DFT results

r2SCAN predicts that substitutional Cl at the O site in amorphous InGaZnO4 quenched at 3 K/ps (mean of the values at the individual sites) (remark: a learned potential made the glass; not checked against measurements; some of its traps are shallow in r2SCAN, and may ionise in a larger cell) has a (+/−) CTL below the CBM of -0.97 eV. RPBE-D3//r²SCAN+rVV10 gives SiH3(NiPr2) adsorbed on dried amorphous SiO2, with strained, exposed Si and 1.4 free OH per nm² (coverage 0.69 per nm², reacted: split into SiC6H16N (on O) and H (on Si), 1 Si-H bond opened) (remark: the same calculation in r2SCAN+rVV10 missed its lab check; one small patch, and a learned potential made the glass; the surface is metastable, as it has a lower form; other products may be lower) an adsorption energy of the reacted state relative to the gas-phase molecule (negative if exothermic) of -3.03 eV. r²SCAN on r²SCAN+rVV10 geometries predicts that one H2 molecule in methylated silica glass (SiCOH) with equal numbers of methyl groups and Si atoms (simulation cell Si22C22O33H66) (at the bottleneck in one periodic cell, closest contact 2.34 Å between H of the gas and H of the glass, opening centred 2.02 Å from the nearest atom of the undisturbed structure) (remark: not checked against measurements; the glass is a bond-switching model) has an activation energy for permeation, from the gas phase to the top of the easiest path through the glass of 0.14 eV and an activation energy for diffusion, from the most stable site to the top of the easiest path through the glass of 0.18 eV. B3LYP-D4/C-PCM with no outer waters predicts that the aqueous [Pb(H2PO4)(H2O)4]⁺ ion (roughly square pyramidal, singlet, ligand bound by 1 phosphoryl O, protonated at phosphoryl O ×2; ligand, in any protonation state: phosphate) has a largest harmonic wavenumber of 3829 cm⁻¹. HSE06 on r²SCAN geometries gives R3m-phase InGaZnO4 doped on the In site at Nb/(Nb + In) = 11.1 at.% (1.4×10²¹ Nb atoms/cm³) (crystal with separate Ga and Zn layers, neutral dopants in a periodic supercell, undoped r2SCAN lattice parameters, Cs site symmetry, without SOC) (remark: this method missed its lab check; another form is close in energy, and other methods may prefer it) an absorption-edge blueshift of the pristine host in the rigid-band approximation (RBA) at equivalent electron doping of 1.341 eV, an optical effective mass of the undoped host in the rigid-band approximation at the same electron concentration of 0.455 m₀ and an unscreened plasma frequency ħω_p (rigid-band model of the undoped host, same electron density) of 2.03 eV. harmonic transition-state theory on RPBE//rev-vdW-DF2 predicts that the reaction NiCp2* → Ni(cyclo[CCHCHCHCH])(Cp)* + H* on Si-terminated NiSi2(111) has a log10 of the forward rate constant in s⁻¹ at 200 °C of 3.0, a log10 of the forward rate constant in s⁻¹ at 300 °C of 5.0, a log10 of the forward rate constant in s⁻¹ at 400 °C of 6.4, a common logarithm of the rate constant of the back reaction in s⁻¹ per site, at 300 °C and unit coverages of -0.9 and a log10 of the reaction probability per gas-surface collision at 300 °C of -13.2. rev-vdW-DF2 predicts that HF on CO-precovered Ru(0001) (3.9 CO/nm²) (periodic surface cell of 1.02 square nanometres) (remark: this method missed its lab check on clean surfaces) has an energy of adsorption (negative = exothermic) of -0.44 eV. LDA + Landauer transport gives Mn-decorated Σ11 (113)[1-10] STGB of FCC Ir (sitting substitutionally on Ir positions, solute excess counted as 8.16 solute atoms per nm²) (remark: the same calculation in r2SCAN missed its lab check on pure metals' clean boundaries; what a magnetic solute adds depends strongly on the functional; may not be converged) a specific resistance for spin-up electrons of 0.717 fΩ m² and a RA_↓ of 1.28 fΩ m². r²SCAN ΔSCF on r²SCAN+rVV10 geometries predicts that a C atom (bonded to 3 H and Al; one of 2 alike) of intact adsorbed AlMe2Cl on (110) surface of molybdenum with a 2×1 superstructure of oxygen in threefold hollows at half-monolayer coverage (adsorbed at a surface density of 0.89 × 10¹⁴ per cm²) (remark: its lab check passed, but had no case like this; at best metastable, as a reacted form is lower) has a C 1s core-level binding energy relative to EF (calibrated against one experimental peak) of 283.29 eV. rev-vdW-DF2//r²SCAN+rVV10 gives the reaction O-H* + Mo(MeCp)(CO)2(NO) → O-Mo(CO)2(NO)* + MeCpH (Mo(MeCp)(CO)2(NO) = dicarbonyl(methylcyclopentadienyl)(nitrosyl)molybdenum) at a full inhibitor layer of bis(dimethylamino)dimethylsilane (bound by SiMe2(NMe2)2 + H* → SiC4H12N* + C2H7N; 1.8 per nm²) on amorphous Al2O3 surface bearing 7.2 OH groups per nm² (1.11 nm² periodic slab model) (remark: not checked against measurements; one patch of a glass that a learned potential made; the slab has a lower form) an energy change of reaction from isolated reactants to adsorbed products of 1.69 eV and a ΔE, separated reactants → separated products of 1.07 eV. r2SCAN predicts that C in an interstitial site of the Σ3 (111)[1-10] symmetric tilt boundary of CsCl-type RuAl (1.62 at/nm² of solute) (remark: not checked against measurements; the solute's site lies off the boundary plane) has an E_seg at the most stable site vs. the same site type in bulk RuAl (negative if bound) of 0.41 eV. B2GP-PLYP-D3(BJ)//ωB97X-D3(BJ) gives the dipolar dissociation (DD) channel e⁻ + CoCl2(NH3) → Cl⁻ + [CoCl(NH3)]⁺ + e⁻ (gas phase) (remark: not checked against measurements) a thermochemical onset at 0 K of 7.45 eV.